| formula | space group | system | functional | remark | result |
|---|---|---|---|---|---|
| GeSb2Se4 | - | neutral Ge(Sb) center (site 2 of 2) in a sheet, supercell size: 28 atoms | rev-vdW-DF2 | doubtful | net spin moment of the cell 0.284 μB; largest spin moment on one atom 0.027 μB |
| HfZrSi2O8 | I-4m2 | neutral Si vacancy (site 1 of 2), 36-atom cell | WC | - | net spin moment of the cell 4 μB; largest spin moment on one atom 0.813 μB |
| InTlP2S7 | C2, no. 5 | Ge(P) center, 25% Ge-doped | GGA-PBE | - | net spin moment of the cell 1 μB; largest spin moment on one atom 0.274 μB |
| magnesium aluminate spinel | Fd-3m, no. 227 | neutral v(Al) center, supercell size: 28 atoms | DFT-LDA | doubtful | net spin moment of the cell 3 μB |
| alpha-quartz germanium dioxide | P3221, no. 154 | Al(Ge) center, 16.7% Al-doped | optB88-vdW | - | net spin moment of the cell 1 μB; largest spin moment on one atom 0.229 μB |
| orthorhombic barium iodide | Pnma, no. 62 | Se(I) center (3-fold site), 12.5% Se-doped | GGA-PBE | - | net spin moment of the cell 1 μB; largest spin moment on one atom 0.426 μB |
| TiRuTe | F-43m | Sb substituting for Te, 1 in 8 | r2SCAN meta-GGA | doubtful: the moment doesn't fit the electron count, so bands are partly filled on this k-mesh | net spin moment of the cell 0.700 μB; largest spin moment on one atom 0.141 μB |
| GaAl3O6 | R-3 | Pb substituting for Ga, 1 in 4 | PBE+D3 | - | net spin moment of the cell 0.943 μB; largest spin moment on one atom 0.242 μB |
| half-Heusler BiCoZr | - | neutral Bi(Zr) center, supercell size: 48 atoms | r2SCAN+rVV10 | - | net spin moment of the cell 1 μB; largest spin moment on one atom 0.457 μB |
| Cd3S2Se | P3m1 | neutral Cd vacancy (next to 3 S and 1 Se), 24-atom cell | GGA-PBEsol | doubtful: the moment doesn't fit the electron count, so bands are partly filled on this k-mesh | net spin moment of the cell 0.871 μB; largest spin moment on one atom 0.096 μB |
| Al2Ga3InSb6 | P3m1, no. 156 | neutral v(Ga) center (site 2 of 3), supercell size: 36 atoms | GGA-PBE | doubtful: the moment doesn't fit the electron count, so bands are partly filled on this k-mesh | net spin moment of the cell 0.628 μB; largest spin moment on one atom 0.201 μB |
| AlBP2 | P-4m2, no. 115 | Si(P) center, 1 out of 16 | HSEsol | doubtful | net spin moment of the cell 0.000 μB; largest spin moment on one atom 0.000 μB |